ordered Sn0.5Ge0.5 [P2_1/m, no. 11] was studied in r2SCAN with spin-orbit coupling, where its r2SCAN momentum separation of the Weyl points (WPs) lying closest to E_F equals 0.00 Å⁻¹.